{"compound": "F-43m AlP with [C_P] = 1.5×10²¹ cm⁻³ (6.25% of P sites)", "system": "periodic neutral impurities, r2SCAN lattice of the undoped host, spin-orbit coupling neglected", "method": "LAK on r2SCAN geometries", "remark": "not checked against measurements", "number of free holes per dopant": 1}
{"compound": "amorphous gallium zinc oxide with an atomic Ga:Zn ratio of 5:1", "system": "Ga atom (bonded to 4 O; 3.45 Å from the defect) at an O vacancy holding two H (charge 0; as two H on metals; the missing O was bonded to 3 Ga; nearest metals Ga at 1.7 Å, Ga at 1.9 Å, Ga at 2.1 Å, Zn at 2.9 Å and Ga at 3.0 Å)", "method": "HSE06 on r2SCAN geometries", "remark": "such values missed their lab check; a learned potential made the glass", "quadrupole coupling C_Q of ⁷¹Ga [MHz]": 20.0}
{"compound": "Ni(001)/wz-AlN(0001)/Ni(001) heterostructure under short-circuit conditions", "system": "single-domain film of 8 cation layers, abrupt interfaces, fcc-Ni coherently strained to the film", "method": "r2SCAN+rVV10", "remark": "the same calculation in HSE06 missed its lab check; the electrode is strained by up to 5.8%", "electron barrier (interface that the polarization points away from) [eV]": 2.98, "electron barrier (interface that the polarization points toward) [eV]": 3.09, "hole barrier (interface that the polarization points away from) [eV]": 1.95, "hole barrier (interface that the polarization points toward) [eV]": 1.84}
{"compound": "the second transition state in the aqueous cleavage of the Si-H bond of SiH-H on an edge of a ten-atom cage cut from silicon and capped with H, as on a (100) face (a cluster model of silicon) by HF2⁻ with NH4⁺", "system": "3 further explicit waters, etchant at 1 mol/L, its parts already together, associative path; at this point: Si-H breaks and H transfer", "method": "B3LYP-D4/C-PCM", "Si-H distance (bond to the leaving group) [Å]": 1.875, "magnitude of the imaginary frequency [cm-1]": 330}
{"compound": "reactant complex of the gas-phase ligand exchange Ir(Me-amd)(CO)2 + Al(CH3)3 → Ir(CH3)(CO)2 + Al(Me-amd)(CH3)2", "system": "singlet; Me-amd: N,N'-dimethylacetamidinate", "method": "PW6B95-D3(BJ)//ωB97X-D3(BJ)", "remark": "not checked against measurements", "enthalpy at 298 K relative to the separated reactants [kJ/mol]": -88.0}
{"compound": "bare Rh(111)", "system": "band of the N-H stretch of NH bonded to N and two Rh (one mode per cell) at the reacting site after the step N2H4 → NHNH2* + H* (N2H4 dissociates at a bond to H), 1.0 nm² cell", "method": "GGA-PBEsol", "remark": "the product may have lower forms", "mean length of the stretching bonds [Å]": 1.029}
{"compound": "Fe adatom on W(100)", "method": "transition-state theory on r2SCAN+rVV10", "remark": "this method missed its lab check on barriers; the slab's magnetism may be an artefact", "rate per path of hopping in the second easiest direction (25 °C) [s⁻¹]": 5.7e-09, "rate per path of hopping in the second easiest direction (100 °C) [s⁻¹]": 8.9e-05, "rate per path of hopping in the second easiest direction (250 °C) [s⁻¹]": 5.4, "rate per path of hopping in the second easiest direction (400 °C) [s⁻¹]": 2400}
{"compound": "alpha-GaN", "system": "substitutional Fe impurity at the Ga site paired with a Li interstitial defect, charge 0, spin 2, about Cs symmetry, nucleus: Fe with 4 N at 1.97 to 2.15 Å and 1 Li at 2.33 Å, part of the defect and with the most spin", "method": "r2SCAN on HSE06 geometries", "net spin on the atom (in its Voronoi cell) [electrons]": 3.523}